Calculations on SrCaAg4 (C2) with optPBE-vdW (remark: doubtful: it includes the strain energy of another functional's geometry) yield an energy of mixing ΔE_mix (reference states: CaAg2 and SrAg2, both in space group Imma) of 6.771 meV/atom.